With DFT-PBEsol, we obtain for BaMnCoP2(100) surface [I-4m2] (thickness t = 3.8 Å) an E_vac − EF of 4.16 eV.

Calculations on a neutral Mn vacancy in a sheet of CrMnSe4 (36-atom cell) with r2SCAN+rVV10 yield an E_vac − EF of 5.87 eV.

Calculations on the (100) surface of HfTi2Ga2 [P4/mbm] (10.8 Å film) with hybrid DFT (HSE06) yield an E_vac − EF of 4.04 eV.

Calculations on a (100)-oriented film of BaAg2Ge2 (approximately 9 Å thick) with DFT (LDA) yield an E_vac − EF of 3.65 eV.

Calculations on a (111)-oriented film of Mn8N (approx. thickness 8 Å, Fe instead of the outermost Mn) with hybrid DFT (HSE06) (remark: doubtful) yield an E_vac − EF of 4.86 eV.

With r2SCAN+SOC, we obtain for IrCu(010) surface [C2/m] (thickness t = 8.0 Å) an E_vac − EF of 4.68 eV.

Calculations on a (11-20)-oriented film of KZrTe2 (around 8 Å in thickness, indices relative to the ordered structure's axes, outermost K exchanged for Na) with hybrid DFT (HSE06) yield an E_vac − EF of 3.97 eV.

Calculations on HfZr2NbN4(11-20) surface [R3m] (thickness t = 6.4 Å) with TM yield an E_vac − EF of 3.15 eV.

With r2SCAN+rVV10, we obtain for CoAu2CuSn4(11-20) surface [P3m1] (thickness t = 10.3 Å) an E_vac − EF of 4.60 eV.

With DFT-PBEsol, we obtain for a (010)-oriented film of Sc2Ni2Zn (thickness: approx. 8 Å, indexing: ordered cell) an E_vac − EF of 4.01 eV.

With DFT-PBEsol, we obtain for Hf2Ti2BiSb(100) surface [I4mm] (thickness t = 7.9 Å) an E_vac − EF of 4.00 eV.

With DFT (r2SCAN), we obtain for the (010) surface of Sc6Au5Ga [Cmmm] (7.1 Å film) an E_vac − EF of 3.73 eV.

Calculations on FePt8(100) surface [I4/mmm] (thickness t = 8.3 Å) with DFT (r2SCAN) yield an E_vac − EF of 5.14 eV.

Calculations on a (101)-oriented film of Pd4Ag3 (thickness ≈ 8 Å, indexed as {771} in the underlying cubic cell, Zn substituted for the outermost Ag) with DFT (r2SCAN) yield an E_vac − EF of 4.51 eV.

Calculations on Fe2PtNi4(010) surface [Cm] (thickness t = 6.4 Å) with DFT (r2SCAN) yield an E_vac − EF of 4.34 eV.

With DFT (r2SCAN), we obtain for a (100)-oriented film of Ti2In5 (approximately 10 Å thick) (remark: doubtful: the cells may be in different spin or electronic states, so their differences needn't come from the stated change) an E_vac − EF of 3.88 eV.